* MgCu2In, (110) film, about 11 Å thick, with Au for the outermost Cu: HSE06 hybrid DFT calculated bandgap energy 0.00 eV
* RbKSb2S4 (C2), (100) slab, film 15.2 angstroms in thickness: HISS calculated bandgap energy 2.75 eV
* RhCu3 (I4/mmm), (100) slab, film 5.5 angstroms in thickness: GGA-PBEsol calculated bandgap energy 0.00 eV
* NaAg2AsO4 (I-42m), (100) slab, film 7.4 angstroms in thickness: r2SCAN+D3(BJ)-ATM calculated bandgap energy 0.76 eV
* Sc2Au3Ag (P4mm), (110) slab, film 12.4 angstroms in thickness: HSE06 hybrid DFT calculated bandgap energy 0.00 eV
* Ti4IrCu, slab cut parallel to the (110) plane, t ≈ 8 Å, outermost Cu atoms replaced with Ag: HSE06 hybrid DFT calculated bandgap energy 0.00 eV
* Zr2Al3 (Fdd2), (100) slab, film 11.9 angstroms in thickness: HSE06 hybrid DFT calculated bandgap energy 0.00 eV
* W2S3Te (R3m): HSE06+D3(BJ) calculated bandgap energy 0.81 eV
* AgZnInTe3 (Cm), (010) slab, film 8.9 angstroms in thickness: GGA-PBEsol calculated bandgap energy 1.18 eV
* MoW2Pt6Cu3 (Cmmm): HSE06 hybrid DFT calculated bandgap energy 0.00 eV
* RbIn4I5, slab cut parallel to the (100) plane, ~11 Å thick ({310} of the parent cubic lattice), outermost In replaced by Li: HSE06 hybrid DFT calculated bandgap energy 2.61 eV
* In3Ga2P4Sb (R3m), (11-20) surface, 4.1 Å film: r2SCAN meta-GGA calculated bandgap energy 1.92 eV
* HfTi2Ir2PdZnIn2 (Amm2): MS-PBEl calculated bandgap energy 0.00 eV
* Co2Cu2Al (I4/mmm), (001) slab, film 7.1 angstroms in thickness: HSE06 hybrid DFT calculated bandgap energy 0.00 eV
* Sr2BeP2 (Cmc21), (100) slab, film 5.9 angstroms in thickness: HSE06 hybrid DFT calculated bandgap energy 1.52 eV
* Sc2S3 (C2/c), (010) slab, film 5.4 angstroms in thickness: HSE06 hybrid DFT calculated bandgap energy 2.92 eV; vs experimental value: bulk Sc2S3 (Fddd): band gap 2.8 eV